Within r2SCAN+rVV10, a cluster of 6 Fe atoms on pristine, unpassivated wurtzite ZnO(10-10) (most stable three-dimensional or standing geometry) is found to have a minimum intra-cluster Fe-Fe bond length of 2.24 angstrom, a d_min(O_surf) of 1.93 angstrom, an overall charge state of the cluster from Bader charge analysis of 1.36 e, a cluster net spin magnetic moment from Hirshfeld analysis of 19.1 μ_B and an E_adh, frozen free-cluster reference (positive = bound) of 7.43 eV.